Simulation summary

Q: What does revTPSS give for Ru2Ni3AlSi4 in Cmmm (remark: doubtful: it includes the strain energy of another functional's geometry)?
A: The energy relative to the composition-weighted average of Ru2Ni3Al5 and Ru2Ni3Si5 in their Cmmm forms is -51.02 meV per atom.

Q: What does mBEEF give for ordered CaPd2P0.5As1.5 in P-4m2?
A: The D(E) averaged from about 0.4 eV below to about 0.4 eV above EF is 0.443 states/eV per atom.

Task: estimate the DFT-PBEsol result for a phosphorus-for-selenium substitution (PSe) (3-fold site) in Pt4CuSe8 in R-3m (1-in-16 replacement).
Answer: D(E) averaged from about 0.4 eV below to about 0.4 eV above EF 0.279 states/eV per atom

Task: estimate the DFT-r2SCAN result for a neutral iron vacancy (VFe) in FePSe in P21/c (vs. pure elements, 48 atoms/cell).
Answer: E_f 2.73 eV

Q: What does BLYP give for a tantalum-for-molybdenum substitution (TaMo) in IrMoO5 in Amm2 (1-in-4 replacement) (remark: doubtful: the average over energy may be far from the value at the Fermi level itself, and can even change the other way)?
A: The D(E) averaged from about 0.4 eV below to about 0.4 eV above EF is 0.277 states/eV per atom.

Q: What does r²SCAN+D3(BJ) give for a neutral lanthanum vacancy (VLa) (site 1 of 2) in La8Sb5Te in I-4 (vs. pure elements, 28 atoms/cell)?
A: The E_f is 1.74 eV.

Task: estimate the DFT-PBEsol result for a neutral Bi vacancy (8-fold site) in SrMnBi2 in C2 (32-atom cell, from the pure elements) (remark: doubtful).
Answer: E_f 1.02 eV

Q: What does DFT-r2SCAN give for ScNi3PtAu in R3m?
A: The theoretical density is 12.17 g/cm3, the mean distance to the closest neighbouring atom is 2.554 Å, the unit-cell parameter a is 4.834 Å, the cell length c is 12.40 Å, the average bond length from Ni to its 6 closest atoms is 2.443 Å and the average bond length from Pt to its 6 closest atoms is 2.494 Å.

Q: What does vdW-DF2 give for Sc8P3S4O in R-3m?
A: The D(E) averaged from about 0.4 eV below to about 0.4 eV above EF is 0.442 states/eV per atom.

Q: What does PBEsol+SOC give for TaVGa in Imma?
A: The D(E) averaged from about 0.4 eV below to about 0.4 eV above EF is 0.767 states/eV per atom.

Task: estimate the r²SCAN+D3(BJ) result for an isolated sheet of Hf2ZrS4Se2 in C2 (3 ML).
Answer: E_vac − E_VBM 6.39 eV

Task: estimate the AM05 result for IrNiCu2Al4 in Cmm2.
Answer: D(E) averaged from about 0.4 eV below to about 0.4 eV above EF 0.287 states/eV per atom

Q: What does PET-OMat-S (machine-learned potential) give for a platinum-for-gold substitution (PtAu) (next to 2 Au and 10 Cu) in Au3Cu13 in Amm2 (1-in-6 replacement)?
A: The substitution energy E_sub is -0.41 eV.

Task: estimate the r²SCAN+rVV10 result for CoPtAl2 in P21.
Answer: ΔHf -0.74 eV per atom

Task: estimate the DFT-r2SCAN result for an indium-for-tin substitution (InSn) in Y4SnBi2 in I-42d (1-in-4 replacement).
Answer: D(E) averaged from about 0.4 eV below to about 0.4 eV above EF 0.841 states/eV per atom

Task: estimate the DFT-r2SCAN result for a lanthanum-for-barium substitution (LaBa) in BaCrS2 in P4/nmm (1-in-8 replacement).
Answer: theoretical widest gap in the density of states around EF 0.357 eV and theoretical electronic gap between occupied and empty levels 0.000 eV

Q: What does DFT-HSE06 give for WSi7GeC7 in Cm (far pair)?
A: The D(E) averaged from about 0.4 eV below to about 0.4 eV above EF is 0.144 states/eV per atom.

Task: estimate the DFT-PBEsol result for the (10-10) CoAl6Ge2 surface in P-62m (23.0 Å slab).
Answer: work function φ 4.16 eV

Task: estimate the DFT-r2SCAN result for Mn16Al15As in Fm-3m.
Answer: unit-cell parameter a 12.13 Å

Task: estimate the DFT-r2SCAN result for the (100) BaScSn surface in P4/nmm (12.4 Å slab).
Answer: work function φ 2.95 eV

Q: What does DD-RSH-CAM give for Hf substituting for Ba in tetragonal BaO2 in I4/mmm (1 in 16) (remark: doubtful: the cells may differ in a second way, such as a distortion that only some of them made, so their differences needn't come from the stated change)?
A: The theoretical widest gap in the density of states around EF is 5.484 eV, the theoretical electronic gap between occupied and empty levels is 5.484 eV, the M_tot per cell is 2 μ_B and the largest single-site spin moment (m_max) is 0.728 μ_B.

Task: estimate the DFT-r2SCAN result for a copper-for-hafnium substitution (CuHf) in hafnium orthosilicate in I41/amd (1-in-8 replacement).
Answer: M_tot per cell 3 μ_B and largest single-site spin moment (m_max) 1.048 μ_B

Task: estimate the DFT (LDA) result for the (11-20) surface of UAuSn in P63/mmc (7.5 Å film).
Answer: work function φ 4.15 eV

Task: estimate the HSE03 result for A15 Nb3Pt.
Answer: D(E) averaged from about 0.4 eV below to about 0.4 eV above EF 0.937 states/eV per atom